When HfZrO4 in Cmmm (+1% biaxial strain in the (001) plane) is calculated with HSE, the computed electronic band gap is 5.1 eV.

When MoSeTe in #187 (-3% biaxial strain in the (0001) plane) is calculated with B3LYP, the computed electronic band gap is 1.2 eV.

We ran PBE+D3(BJ) on ordered MoS1.25Se0.75 in #6 (Pm order with 55% unlike pairs) and found that its computed electronic band gap is 0.7 eV.

We ran PBE+D3(BJ) on ordered Mg0.4Zn0.6O in #44 (+2% uniaxial strain along [100]) and found that its computed electronic band gap is 1.7 eV. When Mg0.4Zn0.6O (alloy, wurtzite, P63mc) is measured, the optical gap is 4.35 eV (film, 298 K, direct-gap plot, excitonic edge, barrier layer, optical transmittance).

When SbGaS2Te in Imm2 (at 4 GPa) is calculated with PBE0, the computed electronic band gap is 1.1 eV.

We ran HSE06@PBE on ZnGe2ZrO5 in #156 and found that its computed electronic band gap is 2.1 eV.

We ran GGA-PBEsol on TaIrO4 in #14 (on the lattice of TaNbO4) and found that its computed electronic band gap is 0.3 eV.

When Y6GaC2Pb in #123 is calculated with LDA, the computed electronic band gap is 0.0 eV.

When HgZn7SeTe7 in #6 (-2% uniaxial strain along [001]) is calculated with rSCAN, the computed electronic band gap is 1.1 eV.

We ran B3PW91 on rock-salt barium monotelluride and found that its computed electronic band gap is 2.4 eV.

We ran GW (G₀W₀@PBE) on zinc-blende GaP in F-43m and found that its computed electronic band gap is 2.1 eV. Experiment gives GaP (F-43m) a band gap of 2.3 eV (p-type).

We ran HSE06+D3(BJ) on HgZnSe2 in P3m1 and found that its computed electronic band gap is 0.8 eV.